| Compound | Symmetry | Case | Functional | Result |
|---|---|---|---|---|
| Mg3Hg2S4Se | I-4m2 | - | hybrid DFT (HSE06) | average volume per atom 24.6 Å^3/atom |
| InTe2 | P-3m1 | - | HISS | bulk elastic modulus 53 GPa |
| CaRuPb2O6 | R-3 | +3% strain applied along the [1-100] axis | hybrid DFT (HSE06) | theoretical bandgap energy 0.00 eV |
| Ti2Co | I4/mcm | - | DFT (r2SCAN) | ΔH_f -0.20 eV atom⁻¹ |